Calculated properties

We ran DFT (r2SCAN) on orthorhombic CuHfInSSe2 in Cmcm and found that its energy offset between the first and second valence bands is 0.08 eV. We ran DFT (r2SCAN) on hexagonal Li3Nb7O19 in P63/m and found that its energy offset between the first and second valence bands is 0.00 eV. When monoclinic AgGaSeTe in Cc is calculated with r²SCAN+rVV10, the energy offset between the first and second valence bands is 0.19 eV. When triclinic HgC3NH4Cl2 in P-1 is calculated with r²SCAN+rVV10, the energy offset between the first and second valence bands is 0.34 eV.